| Compound | Symmetry | Method | Remark | E_mix (ref. NaBiTi2O6 and NaBiZr2O6, both C2/m) [meV per atom] |
|---|---|---|---|---|
| Bi1 Na1 O6 Ti1 Zr1 | Cm, No. 8 | revPBE | doubtful: it includes the strain energy of another functional's geometry | 1.470 |